Calculated properties

Mo diffusion along the [12̄10] symmetric tilt boundary with a (101̄2) boundary plane in hcp Ru
functional: DFT-PBEsol
remark: the same calculation in r2SCAN missed its lab check
Em of the substitutional Mo–Ru vacancy pair along [12̄10]: 2.37 eV
Em of the substitutional Mo–Ru vacancy pair along [101̄1̄]: 2.75 eV